Computed values

Crystal  Symmetry  System  Theory  Result
RhCo3Ag3Cu  P-4m2  -0.75% biaxial strain in the (110) plane  PBEsol  lattice constant a 3.830 Å; lattice constant c 7.210 Å; density 10.47 g/cm³; mean distance to the nearest neighbour 2.578 Å; shortest distance from Rh to its first shell of neighbours 2.688 Å; longest distance from Rh to its first shell of neighbours 2.728 Å
CuAg$_2$S$_2$  P2$_1$/c  -  PBEsol  density 6.595 g/cm³; mean distance to the nearest neighbour 2.360 Å; lattice constant a 3.451 Å; lattice constant b 8.217 Å; lattice constant c 6.355 Å; β of the conventional cell 106.3 °
AgAuBr$_5$  C2/m  -1.6% (100) biaxial strain  rev-vdW-DF2  volume 31.1 Å³/atom
SnSb$_3$  R-3m  -  PBEsol  volume 28.8 Å³/atom